Calculated properties

Crystal & Space group & Case & Method & Result & measured \\
\hline
TaMoS2Te2 & Pm & sheet, 1 layer & r²SCAN+rVV10 & mean distance to the nearest neighbour 2.529 Å; height between the outermost atoms 3.350 Å; lattice constant a 3.448 Å; lattice constant b 5.978 Å & - \\
zinc telluride & No. 166 & 2D form, 1L & r²SCAN+D3(BJ) & electron affinity 3.86 eV & ZnTe (zincblende, F-43m): electron affinity = 3.53 eV \\
Sr$_{2}$LaRh & No. 8 & neutral vacant Rh site (Va$_{\mathrm{Rh}}$), 36 atoms/cell & DFT (r2SCAN) & mean outward shift of the defect site's first shell of neighbours 0.092 Å; largest shift of a host atom 0.146 Å & - \\
MnPd5S & P4/mmm & - & DFT (r2SCAN) & lattice constant a 3.936 Å; lattice constant c 6.857 Å & - \\